Simulation summary

crystal & space group & method & remark & result \\
\hline
BaMnS2 & Pnma & r2SCAN meta-GGA & - & maximum atomic magnetic moment μ_max 4.01 μ_B; magnetic polarization J 0.00 T; energy of the lowest non-ferromagnetic order relative to the ferromagnetic state -152 meV per magnetic atom \\
LiNbO3-type LiO3Os & R3c & r2SCAN meta-GGA & - & maximum atomic magnetic moment μ_max 1.03 μ_B; magnetic polarization J 0.00 T \\
NpF4 & Pm-3m & r2SCAN meta-GGA & the magnetic order is undecided & maximum atomic magnetic moment μ_max 2.63 μ_B; magnetic polarization J 0.14 T; energy of the lowest non-ferromagnetic order relative to the ferromagnetic state -1 meV per magnetic atom \\
CuMn2NaO6 & P6_3/mcm & r²SCAN+rVV10 & the magnetic order is undecided & maximum atomic magnetic moment μ_max 2.53 μ_B; magnetic polarization J 0.00 T; energy of the lowest non-ferromagnetic order relative to the ferromagnetic state -81 meV per magnetic atom \\
MnIn2O4 & Fd-3m & r²SCAN+U & - & maximum atomic magnetic moment μ_max 4.15 μ_B; magnetic polarization J 0.00 T; energy of the lowest non-ferromagnetic order relative to the ferromagnetic state -10.9 meV per magnetic atom \\
K3O12U4 & C2/m & r²SCAN+U & the magnetic order is undecided & maximum atomic magnetic moment μ_max 0.91 μ_B; magnetic polarization J 0.03 T; energy of the lowest non-ferromagnetic order relative to the ferromagnetic state -5 meV per magnetic atom \\
BaGe2Ni2O8 & P-1 & r2SCAN meta-GGA & the magnetic order is undecided & maximum atomic magnetic moment μ_max 0.86 μ_B; magnetic polarization J 0.00 T; energy of the lowest non-ferromagnetic order relative to the ferromagnetic state -1 meV per magnetic atom \\
FeSe6Ta2 & P-31m & r²SCAN+rVV10 & - & maximum atomic magnetic moment μ_max 3.51 μ_B; magnetic polarization J 0.00 T; energy of the lowest non-ferromagnetic order relative to the ferromagnetic state -6 meV per magnetic atom \\
KNiCl3 & P63/mmc & DFT (PBE) & - & maximum atomic magnetic moment μ_max 1.45 μ_B; magnetic polarization J 0.00 T; energy of the lowest non-ferromagnetic order relative to the ferromagnetic state -12.5 meV per magnetic atom \\
Cl7Mn2Mo & C2 & r²SCAN+rVV10 & the magnetic order is undecided & maximum atomic magnetic moment μ_max 4.41 μ_B; magnetic polarization J 0.00 T; energy of the lowest non-ferromagnetic order relative to the ferromagnetic state -33.1 meV per magnetic atom \\
ClF3Mn2 & Imm2 & r²SCAN+U & - & maximum atomic magnetic moment μ_max 4.11 μ_B; magnetic polarization J 0.00 T; energy of the lowest non-ferromagnetic order relative to the ferromagnetic state -15 meV per magnetic atom \\
Mn4Se5 & C2/m & r2SCAN meta-GGA & - & maximum atomic magnetic moment μ_max 4.26 μ_B; magnetic polarization J 1.10 T; magnitude of the spin polarisation of the Fermi-level density of states 100 %; energy of the lowest non-ferromagnetic order relative to the ferromagnetic state 34 meV per magnetic atom \\